DFT (PBEsol) gives AlYN2 (C2/m) an energy of formation of -1.4 eV per atom. DFT (PBEsol) gives V6Ti2C4AsP3 (Cm) an energy of formation of -0.9 eV per atom. MACE-MPA-0 (machine-learned potential) gives NaPb2GaO4 (I-42m) an energy of formation of -1.5 eV per atom. r²SCAN+D3(BJ) predicts that PtTi4Se10 (P-3m1) has an energy of formation of -1.1 eV per atom. r2SCAN meta-GGA gives CaRb2Se2O8 (R-3m) an energy of formation of -1.7 eV per atom. HSE06 hybrid DFT gives PdZr4Si4 (C2/m) (remark: doubtful: it includes the strain energy of another functional's geometry) an energy of formation of -1.1 eV per atom. SevenNet-l3i5 (machine-learned potential) predicts that BiGaO3 (R-3c) has an energy of formation of -1.5 eV per atom. vdW-DF predicts that AlAu7 (I4/mmm) (remark: doubtful: it includes the strain energy of another functional's geometry) has an energy of formation of 0.0 eV per atom. DFT (PBEsol) predicts that RuTlRbF6 (F-43m) has an energy of formation of -2.1 eV per atom. SCAN gives MnNiSi4 (P4/mmm) (remark: doubtful: it includes the strain energy of another functional's geometry) an energy of formation of -0.2 eV per atom. r²SCAN+rVV10 gives Mo2SSe3 (Cm) an energy of formation of -0.7 eV per atom. DFT (PBEsol) gives AlCdH5 (Immm) an energy of formation of 0.1 eV per atom. DFT (PBEsol) gives In2Ni2Sr (C2/m) an energy of formation of -0.3 eV per atom. PET-MAD-S 1.6 (machine-learned potential) gives ZnMgSe2 (P-6m2) an energy of formation of -1.0 eV per atom. r²SCAN+D3(BJ) predicts that HfZrW2C2N2 (C2/m) (remark: doubtful: it includes the strain energy of another functional's geometry) has an energy of formation of -0.7 eV per atom. DFT (PBEsol) predicts that K2NiF4-type HfSr2O4 has an energy of formation of -3.3 eV per atom. MS-PBEl predicts that HfZr2S2Se4 (P3m1) (remark: doubtful: it includes the strain energy of another functional's geometry) has an energy of formation of -1.4 eV per atom. mBEEF gives V3MoC4 (P4/mmm) an energy of formation of -0.3 eV per atom. WC predicts that Pb3CdS3Se (R3m) (remark: doubtful: it includes the strain energy of another functional's geometry) has an energy of formation of -0.6 eV per atom. DFT-LDA gives AlCo2Si (Fm-3m) (in the ferromagnetic phase) an energy of formation of -0.7 eV per atom. DFT (PBEsol) gives Mg6AuCu3 (Amm2) an energy of formation of -0.2 eV per atom. WC gives Ba2NbO4 (I4/mmm) (remark: doubtful: it includes the strain energy of another functional's geometry) an energy of formation of -2.9 eV per atom. SCAN gives Cu2CaSrAs2 (P-3m1) (remark: doubtful: it includes the strain energy of another functional's geometry) an energy of formation of -0.9 eV per atom. DFT (PBEsol) predicts that Al2Au2Y (I4/mmm) has an energy of formation of -0.7 eV per atom. r2SCAN meta-GGA gives V3TaB4 (P-1) an energy of formation of -0.9 eV per atom. PET-OMAD-S (machine-learned potential) predicts that GaAl4BAs6 (P3m1) has an energy of formation of -0.2 eV per atom. r2SCAN meta-GGA gives In3Ga2PAs4 (Cm) an energy of formation of -0.4 eV per atom. TM gives Sr3Ga2O6 (I4/mmm) an energy of formation of -2.5 eV per atom. r2SCAN meta-GGA gives Ti3CaSr2O9 (Pm) an energy of formation of -3.4 eV per atom. GAM predicts that NiPt3Fe4 (Pmmm) has an energy of formation of -0.2 eV per atom. r2SCAN meta-GGA gives Ir3NiCu2 (P4mm) an energy of formation of 0.1 eV per atom. DFT (PBEsol) predicts that CuBSeS (P-4) has an energy of formation of -0.3 eV per atom.